Calculations on UNb₃ (space group P2₁/m) with r²SCAN yield a V/N of 18.7 A^3/atom.

Calculations on ordered Cd₀.₅Zn₀.₅Te (space group I-42d) with r²SCAN yield a V/N of 31.7 A^3/atom.

With r2SCAN+rVV10, we obtain for titanyl nitrate (space group P2₁/m) a V/N of 12.0 A^3/atom.

With r²SCAN, we obtain for CuZr₂MoN₄ (space group P-1) a V/N of 12.4 A^3/atom.

Calculations on ZnFeAuSe3 (space group Cm) with r2SCAN+rVV10 yield a V/N of 23.2 A^3/atom.

Calculations on Ga5RuO4 (space group P-1) with r²SCAN yield a V/N of 11.6 A^3/atom.

Calculations on EuTa2S6 (space group I4/mmm) with r²SCAN yield a V/N of 26.6 A^3/atom.

Calculations on Ba₄CuN₃ (space group P2₁/c) with r2SCAN+rVV10 yield a V/N of 24.5 A^3/atom.

Calculations on BeB₂CN₄ (space group I-42m) with r²SCAN yield a V/N of 6.0 A^3/atom.

With r²SCAN, we obtain for Ti₂TcO₆ (space group P2/m) a V/N of 10.6 A^3/atom.

With HSE, we obtain for Ba₂Ni₂O₅ (space group R32) a V/N of 18.6 A^3/atom.

Calculations on Mg₄In₂O₆(O₂) (space group P-1) with r²SCAN yield a V/N of 10.8 A^3/atom.

Calculations on FeBSe₃ (space group C2/m) with r2SCAN+rVV10 yield a V/N of 18.2 A^3/atom.

Calculations on LaVAl₂ (space group Cmcm) with r²SCAN yield a V/N of 22.6 A^3/atom.

With r²SCAN, we obtain for Sr₂GaCrPO₃ (space group P4/nmm) a V/N of 15.1 A^3/atom.

Calculations on Li₃Fe₂(P₂O₇)₂ (space group P1) with HSE yield a V/N of 11.7 A^3/atom.